a free-standing (011) film of 8 cation layers cut from polar orthorhombic (Pca21) Hf0.5Zr0.5O2, polar axis c, Hf and Zr in alternate planes, in-plane lattice relaxed, with areas as cut, bare, faces named by its polarization as cut by LDA on r²SCAN+rVV10 geometries (remark: not checked against measurements) -> energy of the crystal that it was cut from relative to the bulk monoclinic (P21/c) phase 43.3 meV per cation
a free-standing (110) film of 6 cation layers cut from tetragonal (P42/nmc) ZrO2, indexed on a 3.6 × 3.6 × 5.2 Å cell, with 1 × (3 O replaced by 2 N) on each face per 26 Å² cell by PBEsol on r²SCAN+rVV10 geometries (remark: not checked against measurements) -> energy of the crystal that it was cut from relative to the bulk monoclinic (P21/c) phase 78.7 meV per cation
unsupported 4-cation-layer (101) slab cleaved from ferroelectric o-HfO2 (Pca21), polar axis ∥ c, adsorbate-free by LDA on r²SCAN+rVV10 geometries (remark: not checked against measurements) -> energy of the crystal that it was cut from relative to the bulk monoclinic (P21/c) phase 48.6 meV per cation, vacuum level at the polarization's positive face minus that at its negative face -1.04 eV